{"compound": "BaTl₂Se₂O₈", "space_group": "R3̄m", "method": "vdW-DF-cx", "average electron effective mass [mₑ]": 0.70}
{"compound": "C₂H₄S₂", "space_group": "Pna2₁", "system": "sheared by +2.25% between the [010] and [100] axes", "method": "r2SCAN+D3(BJ)", "remark": "doubtful: the cell may not be fully relaxed", "average electron effective mass [mₑ]": 2.38}